Simulation summary

[DFT-r2SCAN] 2H-aluminum nitride, Sr on the Al site (SrAl), net charge -1 e: distance between Sr and its 3 nearest N neighbours = 2.29 Å, k_stretch(Sr–N) for the 3 nearest N atoms = 9.1 eV/Å², 4th shortest Sr–N interatomic distance = 2.36 Å, Sr–N stretching force constant for the 4th nearest N atom = 7.1 eV/Å²